* low-density non-crystalline InGaZnO4 (mass density 5.53 g/cm³), O atom (bonded to 1 Ga and 2 Zn; 2.95 Å from the defect) at interstitial H (charge -1; as H on metal; nearest metals Zn at 1.6 Å, Zn at 1.7 Å, Zn at 2.9 Å, Zn at 3.1 Å and In at 3.3 Å): HSE06 on r²SCAN geometries (remark: such values missed their lab check; a learned potential made the glass; usually not the lowest form at this charge) NQCC C_Q for ¹⁷O 6.02 MHz